{"compound": "Cr2GaC MAX phase", "system": "Sc_{Cr}, 1-in-16 replacement", "method": "GGA-PBEsol", "remark": "doubtful: the cells may be in different spin or electronic states, so their differences needn't come from the stated change", "substitution energy [eV]": -0.54}
{"compound": "BaMgCu2(11-20) surface", "space_group": "#166", "system": "9.0 Å thick layer", "method": "HSE12s", "density of states within about 0.2 eV of the Fermi level [states/eV per atom]": 0.521}
{"compound": "rutile-type IrO2(100) surface", "system": "11.2 Å thick layer", "method": "DFT-LDA", "remark": "doubtful: it includes the strain energy of another functional's geometry", "surface energy [J/m2]": 2.74}
{"compound": "RhPt5In2", "space_group": "#55", "system": "neutral Vac_{Pt} (site 3 of 3), pure-element reservoirs, 32-atom supercell", "method": "PET-OMat-S (machine-learned potential)", "defect formation energy [eV]": 1.07}
{"compound": "Pd5Zn6", "space_group": "#12", "method": "GGA-PBEsol", "remark": "doubtful: it relaxed to a cell whose proportions differ from the given one's by over 8%", "volume [Å³/atom]": 14.4}
{"compound": "Ta2Co(100) surface", "space_group": "#140", "system": "6.1 Å thick layer", "method": "HSE06 hybrid DFT", "density of states within about 0.2 eV of the Fermi level [states/eV per atom]": 0.734}
{"compound": "Ti2Co2Al", "space_group": "#127", "method": "vdW-DF3-opt2", "density of states within about 0.2 eV of the Fermi level [states/eV per atom]": 0.818}
{"compound": "Zr4Co7Ge6", "space_group": "#229", "system": "neutral Vac_{Co} (4-fold site), pure-element reservoirs, 34-atom supercell", "method": "r2SCAN meta-GGA", "defect formation energy [eV]": 1.43}
{"compound": "La2MnIr3", "space_group": "#166", "system": "neutral Vac_{Mn}, supercell size: 24 atoms", "method": "r2SCAN meta-GGA", "mean outward shift of the defect site's first shell of neighbours [Å]": 0.042, "largest shift of a host atom [Å]": 0.108}
{"compound": "SnBiSbTe4", "space_group": "#10", "system": "freestanding sheet, layer count 2", "method": "r2SCAN+rVV10", "hole mass (harmonic mean over directions) [m_e]": 0.382}
{"compound": "CaYSc2Se4", "space_group": "#10", "system": "Zr_{Ca}, 1-in-4 replacement", "method": "GGA-PBEsol", "substitution energy [eV]": 1.81}
{"compound": "CaPd2Sn", "system": "thin film exposing the (001) face, thickness ≈ 11 Å, indices referred to the ordered cell", "method": "r2SCAN meta-GGA", "work function [eV]": 2.86}